{"formula": "Pb4MgS5", "sg": "R-3m", "case": "at 0.5 GPa", "xc": "HISS", "remark": "without LO-TO splitting", "highest zone-center phonon frequency [cm⁻¹]": 299}
{"formula": "MgYAu2Cd2", "sg": "P-3m1", "case": "biaxially strained by +1.5% in the (0001) plane, cell otherwise fixed", "xc": "HSE06", "lowest optical phonon at the zone centre (negative if imaginary) [cm⁻¹]": 44.79}
{"formula": "MgCd3STe3", "sg": "Pm", "xc": "AM05", "remark": "doubtful: it includes the strain energy of another functional's geometry", "formation energy [eV per atom]": -0.5}
{"formula": "ordered Mg0.5Zn0.5SiP2", "sg": "Cm", "xc": "vdW-DF2", "formation energy [eV per atom]": -0.4}
{"formula": "HfSn3O8", "sg": "Pmmm", "xc": "PBEsol", "volume [Å³ per atom]": 12}
{"formula": "Ba2SrTl2AsP3", "sg": "Cm", "xc": "r2SCAN", "volume [Å³ per atom]": 29}
{"formula": "NiAlGe", "sg": "F-43m", "case": "ε_[110] = +1.6%, uniaxial", "xc": "rev-vdW-DF2", "remark": "without LO-TO splitting", "highest zone-center phonon frequency [cm⁻¹]": 268}
{"formula": "GeGaSbSe", "sg": "P3m1", "xc": "vdW-DF3-opt2", "remark": "doubtful: the k-points may have missed a band edge, or a crossing of bands", "computed band gap [eV]": 0.2}
{"formula": "Lu2Hf2O7", "sg": "C2/m", "xc": "BLYP", "remark": "doubtful: it includes the strain energy of another functional's geometry", "formation energy [eV per atom]": -3.7}
{"formula": "Ba5P4", "sg": "Cmce", "case": "-1.5% biaxial strain in the (001) plane", "xc": "PBEsol", "lowest optical phonon at the zone centre (negative if imaginary) [cm⁻¹]": 26.72}
{"formula": "Ba4Hf3O10", "sg": "I4/mmm", "xc": "PBEsol", "remark": "doubtful", "hole mass (harmonic mean over directions) [m_e]": 1.464}
{"formula": "LiInSSe", "sg": "I212121", "case": "ε_[100] = +3%, uniaxial", "xc": "r2SCAN", "longest distance from Se to its first shell of neighbours [Å]": 2.585, "mean transverse strain [%]": -1.030}
{"formula": "2H-germanium", "case": "+3% shear, axes [0001] and [11-20]", "xc": "MACE-MPA-0+D3(BJ) (machine-learned potential)", "lowest optical phonon at the zone centre (negative if imaginary) [cm⁻¹]": 73.35}
{"formula": "ordered ScP0.25As0.75", "sg": "Cmmm", "case": "ε_[010] = -3%, uniaxial", "xc": "r2SCAN+SOC", "volume [Å³ per atom]": 20}
{"formula": "Ir2RhZn", "sg": "I-4m2", "xc": "PBEsol", "remark": "without LO-TO splitting", "highest zone-center phonon frequency [cm⁻¹]": 240}
{"formula": "TaPdAl", "sg": "I4mm", "xc": "LDA", "computed band gap [eV]": 0.0}
{"formula": "AgZn2BO4", "sg": "I-42m", "xc": "AFQMC", "cohesive energy [eV/atom]": 4.519}
{"formula": "Sc2PbSnO6", "sg": "R3", "xc": "LDA", "formation energy [eV per atom]": -2.8}
{"formula": "TiRuAl2", "sg": "F-43m", "xc": "SCAN", "mean electron effective mass [electron masses]": 0.41}
{"formula": "Zr2SnS5Se", "sg": "P3m1", "xc": "DD-r2SCANH", "computed band gap [eV]": 1.4}
{"formula": "NaCaP", "sg": "P-62m", "xc": "HSE06", "mean electron effective mass [electron masses]": 0.24}
{"formula": "cubic calcium metasilicate perovskite", "sg": "Pm-3m", "case": "(110)-plane biaxial strain: +3%", "xc": "CHGNet 0.3.0+D3(BJ) (machine-learned potential)", "remark": "without LO-TO splitting", "highest zone-center phonon frequency [cm⁻¹]": 663}
{"formula": "Ti3Zn2In", "sg": "P4/mmm", "xc": "HSEsol", "remark": "without LO-TO splitting", "highest zone-center phonon frequency [cm⁻¹]": 243}
{"formula": "NaGeO6I", "sg": "P312", "case": "(0001)-plane biaxial strain: -1%", "xc": "HSE06", "strain normal to the (0001) plane [%]": 0.652}